Computed values

r2SCAN gives Ag$_{2}$LaO$_{2}$PuSe$_{2}$ in P4mm a formation enthalpy of -2.08 eV/atom.

r2SCAN gives At$_{2}$O$_{6}$Zn in P2$_{1}$ a formation enthalpy of -0.65 eV/atom.

r²SCAN+rVV10 gives C5H4AgN5O4 in P21/c a formation enthalpy of -0.19 eV/atom.

r²SCAN+rVV10 predicts that Na$_{2}$Mg$_{2}$(C$_{2}$O$_{4}$)$_{3}$·2H$_{2}$O in P2$_{1}$/c has a formation enthalpy of -1.62 eV/atom.

r2SCAN predicts that SrLa$_{2}$YRu intermetallic in P4/mmm has a formation enthalpy of -0.15 eV/atom.

r2SCAN predicts that scandium tantalum boride (ScTa$_{2}$B$_{6}$) in P6/mmm has a formation enthalpy of -0.88 eV/atom.

r2SCAN gives Y$_{2}$Ru intermetallic in P$\bar{6}$2m a formation enthalpy of -0.27 eV/atom.

r2SCAN predicts that ZrAu3Zn in C2/m has a formation enthalpy of -0.46 eV/atom.

r²SCAN+U gives Fe3O2F4 in P1 a formation enthalpy of -2.20 eV/atom.

r²SCAN+rVV10 gives K2ScPuS4 in P2/m a formation enthalpy of -1.99 eV/atom.

r2SCAN predicts that vanadium nickel silicide (V$_{3}$Ni$_{4}$Si$_{4}$) in Immm has a formation enthalpy of -0.54 eV/atom.

r2SCAN predicts that ScZr2Sb2 in P4/mbm has a formation enthalpy of -0.81 eV/atom.

r2SCAN gives YMn4S8 in R-3m a formation enthalpy of -1.11 eV/atom.

r2SCAN gives Y$_{6}$Al$_{2}$Bi intermetallic in Immm a formation enthalpy of -0.43 eV/atom.

r2SCAN gives zirconium silicide (Zr$_{3}$Si) in P4$_{2}$/n a formation enthalpy of -0.60 eV/atom. Experiment gives it a formation enthalpy of -52 kcal/mol (single crystal, 298.15 K).

r2SCAN gives Ti$_{3}$Rh$_{2}$Pd$_{3}$ intermetallic in P$\bar{6}$2m a formation enthalpy of -0.67 eV/atom.

r2SCAN gives Ba$_{2}$Mg$_{3}$Ag$_{2}$ intermetallic in C2/m a formation enthalpy of -0.13 eV/atom.

r²SCAN+rVV10 gives strontium selenide (SrSe$_{3}$) in P2$_{1}$ a formation enthalpy of -1.10 eV/atom.

r2SCAN gives Mg2Ni3Ge2 in R3m a formation enthalpy of -0.30 eV/atom.

r2SCAN gives copper zinc oxide (Cu$_{2}$ZnO$_{4}$) in R3m a formation enthalpy of -0.85 eV/atom.

r2SCAN gives Y$_{2}$Cu$_{2}$Ag intermetallic in Cmmm a formation enthalpy of -0.27 eV/atom.

r²SCAN+rVV10 gives Al$_{2}$Po$_{4}$Sr in Cccm a formation enthalpy of -0.72 eV/atom.

r²SCAN+U gives cobalt iron fluoride (Co$_{2}$FeF$_{8}$) in Fmm2 a formation enthalpy of -2.32 eV/atom.

r2SCAN gives strontium copper germanide (Sr$_{2}$CuGe$_{3}$) in Fmmm a formation enthalpy of -0.62 eV/atom.

r2SCAN predicts that Al$_{2}$B$_{2}$O$_{7}$Ra in R32 has a formation enthalpy of -3.04 eV/atom.

r2SCAN gives thallium mercury iridium fluoride (TlHgIrF$_{6}$) in P$\bar{3}$1c a formation enthalpy of -1.67 eV/atom.

r²SCAN+U predicts that Cl6Li2U in P-31m has a formation enthalpy of -2.07 eV/atom.

r2SCAN predicts that copper chromium titanium sulfide (CuCrTiS$_{4}$) in P2 has a formation enthalpy of -1.06 eV/atom.

r2SCAN gives TiIrPt$_{2}$ intermetallic in P4/mmm a formation enthalpy of -0.86 eV/atom.

r²SCAN+U gives barium platinum plutonium oxide (Ba$_{2}$PtPuO$_{6}$) in C2/m a formation enthalpy of -2.55 eV/atom.

r2SCAN predicts that MgHfIr$_{4}$Zn$_{2}$ intermetallic in P4/mmm has a formation enthalpy of -0.55 eV/atom.

r2SCAN predicts that Zr2TiAl3 in P63/mmc has a formation enthalpy of -0.48 eV/atom.